* hydroxylated m-ZrO₂(-111) with 4.5 bridging OH/nm², MoO2Cl2 adsorbed on a full inhibitor layer of bis(dimethylamino)dimethylsilane (bound by SiMe2(NMe2)2 + H* → SiC4H12N* + C2H7N; 2.3 per nm²), 1.33 nm² cell, gas at 10 Pa: transition-state theory on optB88-vdW//r2SCAN+rVV10 (remark: not checked against measurements; the reference layer relaxed to a lower form; with estimated vibrations) log10(equilibrium coverage) of the molecularly adsorbed species at 400 °C, as a fraction of sites and with reactions neglected -10.2
* bare Cu(100) surface, MoOCl4 adsorbed, 1.01 nm² cell, gas at 10 Pa: transition-state theory on r2SCAN+rVV10 (remark: a structure isn't fully relaxed) log10(equilibrium coverage) of the molecularly adsorbed species at 250 °C, as a fraction of sites and with reactions neglected 0.0
* methylated amorphous SiO₂ with 2.8 × 10¹⁴ Si-CH₃/cm² and 1.4 × 10¹⁴ OH/cm² (SiOCH model), dicarbonyl(cyclopentadienyl)(ethyl)ruthenium adsorbed on a full inhibitor layer of acetic acid (bound by AcOH + OH* → C2H3O2* + H2O; 0.7 per nm²), 1.45 nm² cell, gas at 10 Pa: transition-state theory on rev-vdW-DF2//r2SCAN+rVV10 (remark: not checked against measurements; one patch of a glass that a learned potential made; the slab may have a lower form; with estimated vibrations) log10(equilibrium coverage) of the molecularly adsorbed species at 250 °C, as a fraction of sites and with reactions neglected -9.7
* a-Si₃N₄ slab terminated by NH₂ (4.3 nm⁻²) and NH (4.3 nm⁻²), tricarbonyl(trimethylenemethane)ruthenium adsorbed on a full inhibitor layer of pivalic acid (bound by tBuCOOH + NH2* → C5H9O2* + NH3; 3.4 per nm²), less one molecule per cell,, 1.16 nm² cell, gas at 10 Pa: transition-state theory on optB88-vdW//r2SCAN+rVV10 (remark: not checked against measurements; one patch of a glass that a learned potential made; the slab has a lower form; with estimated vibrations) log10(equilibrium coverage) of the molecularly adsorbed species at 250 °C, as a fraction of sites and with reactions neglected -5.1
* amorphous HfO₂ surface bearing 6.7 OH groups per nm², RuO4 adsorbed, 1.19 nm² cell, gas at 10 Pa: transition-state theory on optB88-vdW//r2SCAN+rVV10 (remark: not checked against measurements; a structure isn't fully relaxed; one patch of a glass that a learned potential made) log10(equilibrium coverage) of the molecularly adsorbed species at 250 °C, as a fraction of sites and with reactions neglected -4.4
* bare Ru(0001) surface, tricarbonyl(trimethylenemethane)ruthenium adsorbed on a full inhibitor layer of ethanol (bound by EtOH → C2H5O* + ½ H2; 5.7 per nm²), less one molecule per cell,, 1.57 nm² cell, gas at 10 Pa: transition-state theory on r2SCAN+rVV10 (remark: not checked against measurements; it binds more strongly between the inhibitors; with estimated vibrations) log10(equilibrium coverage) of the molecularly adsorbed species at 250 °C, as a fraction of sites and with reactions neglected -10.4
* TiN(111) with θ(O) = 1 at the next N sites and θ(H) = 1/3 on top of the O, pentakis(dimethylamido)tantalum adsorbed, 0.93 nm² cell, gas at 10 Pa: transition-state theory on rev-vdW-DF2//r2SCAN+rVV10 (remark: not checked against measurements) log10(equilibrium coverage) of the molecularly adsorbed species at 250 °C, as a fraction of sites and with reactions neglected -7.1
* bare Mo(110), Mo(CO)6 adsorbed on a full inhibitor layer of bis(dimethylamino)dimethylsilane (bound by SiMe2(NMe2)2 → SiC6H17N2* + ½ H2; 2.0 per nm²), less one molecule per cell,, 1.54 nm² cell, gas at 10 Pa: transition-state theory on r2SCAN+rVV10 (remark: not checked against measurements; with estimated vibrations) log10(equilibrium coverage) of the molecularly adsorbed species at 250 °C, as a fraction of sites and with reactions neglected -9.4
* amorphous TiO₂ surface bearing 4.1 OH groups per nm², MoCl5 adsorbed on a full inhibitor layer of butylphosphonic acid (bound by BuPO3H2 + OH* → PC4H10O3* + H2O; 3.4 per nm²), 1.46 nm² cell, gas at 10 Pa: transition-state theory on HSE06-D3(BJ)//r2SCAN+rVV10 (remark: not checked against measurements; one patch of a glass that a learned potential made; with estimated vibrations) log10(equilibrium coverage) of the molecularly adsorbed species at 400 °C, as a fraction of sites and with reactions neglected -6.8
* bare W(110) surface, SiH2I2 adsorbed on a full inhibitor layer of butanethiol (bound by BuSH → C4H9* + S* + ½ H2; 2.7 per nm²), less one molecule per cell,, 1.48 nm² cell, gas at 10 Pa: transition-state theory on optB88-vdW//r2SCAN+rVV10 (remark: not checked against measurements; with estimated vibrations) log10(equilibrium coverage) of the molecularly adsorbed species at 400 °C, as a fraction of sites and with reactions neglected 0.0
* bare Co(0001) surface, MoOF4 adsorbed, 0.84 nm² cell, gas at 10 Pa: transition-state theory on r2SCAN+rVV10 (remark: the adsorbed molecule has a nearly broken bond) log10(equilibrium coverage) of the molecularly adsorbed species at 250 °C, as a fraction of sites and with reactions neglected 0.0
* bare NiSi(010), in the setting Pnma, whose b is the shortest axis, HfCl4 adsorbed, 1.13 nm² cell, gas at 10 Pa: transition-state theory on rev-vdW-DF2//r2SCAN+rVV10 (remark: not checked against measurements; includes a rearrangement of the surface; the slab has a lower form) log10(equilibrium coverage) of the molecularly adsorbed species at 250 °C, as a fraction of sites and with reactions neglected 0.0
* amorphous Al₂O₃ surface bearing 7.2 OH groups per nm², Mo(CO)6 adsorbed on a full inhibitor layer of hexanethiol (bound by HexSH + OH* → C6H13S* + H2O; 4.5 per nm²), 1.11 nm² cell, gas at 10 Pa: transition-state theory on optB88-vdW//r2SCAN+rVV10 (remark: not checked against measurements; one patch of a glass that a learned potential made; the slab has a lower form; with estimated vibrations) log10(equilibrium coverage) of the molecularly adsorbed species at 250 °C, as a fraction of sites and with reactions neglected -7.3
* amorphous MoO₃ slab with a surface OH density of 4.1 per nm², modeling the native oxide on molybdenum, MoO2Cl2 adsorbed on a full inhibitor layer of aniline (bound by aniline + OH* → C6H6N* + H2O; 2.7 per nm²), 1.46 nm² cell, gas at 10 Pa: transition-state theory on HSE06-D3(BJ)//r2SCAN+rVV10 (remark: not checked against measurements; one patch of a glass that a learned potential made; with estimated vibrations) log10(equilibrium coverage) of the molecularly adsorbed species at 400 °C, as a fraction of sites and with reactions neglected -8.1
* Cu2O(100) with 5.6 bridging OH per nm² (a model of copper's native oxide), tetrakis(dimethylamido)hafnium adsorbed on a full inhibitor layer of butylphosphonic acid (bound by BuPO3H2 + OH* → PC4H10O3* + H2O; 5.6 per nm²), 1.43 nm² cell, gas at 10 Pa: transition-state theory on HSE06-D3(BJ)//r2SCAN+rVV10 (remark: not checked against measurements; with estimated vibrations) log10(equilibrium coverage) of the molecularly adsorbed species at 250 °C, as a fraction of sites and with reactions neglected -10.7
* 2×1 reconstruction of the Si₀.₅Ge₀.₅ (100) surface terminated with one chlorine per dimerized atom, methylsilane adsorbed, 1.22 nm² cell, gas at 10 Pa: transition-state theory on HSE06-D3(BJ)//r2SCAN+rVV10 (remark: not checked against measurements; one random arrangement of the alloy) log10(equilibrium coverage) of the molecularly adsorbed species at 250 °C, as a fraction of sites and with reactions neglected -8.7
* amorphous Ta₂O₅ surface bearing 4.7 OH groups per nm², methoxo(methyl)bis(methylcyclopentadienyl)hafnium adsorbed, 1.27 nm² cell, gas at 10 Pa: transition-state theory on optB88-vdW//r2SCAN+rVV10 (remark: not checked against measurements; one patch of a glass that a learned potential made; the adsorbed molecule has a nearly broken bond; the slab has a lower form) log10(equilibrium coverage) of the molecularly adsorbed species at 250 °C, as a fraction of sites and with reactions neglected -0.1
* AlN(0001), with NH2 on three in four of the top Al atoms and NH3 on the rest, trimethoxy(propyl)silane adsorbed, 1.00 nm² cell, gas at 10 Pa: transition-state theory on ωB97M-V//r2SCAN+rVV10 (remark: not checked against measurements; the polar slab has an unscreened field) log10(equilibrium coverage) of the molecularly adsorbed species at 250 °C, as a fraction of sites and with reactions neglected -6.2
* disordered RuO₂ layer on Ru(0001), with 3.8 OH per nm² (a model of ruthenium's native oxide), tricarbonyl(trimethylenemethane)ruthenium adsorbed on a full inhibitor layer of acetic acid (bound by AcOH + OH* → C2H3O2* + H2O; 3.8 per nm²), less one molecule per cell,, 1.57 nm² cell, gas at 10 Pa: transition-state theory on optB88-vdW//r2SCAN+rVV10 (remark: not checked against measurements; its electronic state is in doubt; one patch of a glass that a learned potential made; the reference layer relaxed to a lower form; with estimated vibrations) log10(equilibrium coverage) of the molecularly adsorbed species at 250 °C, as a fraction of sites and with reactions neglected -5.5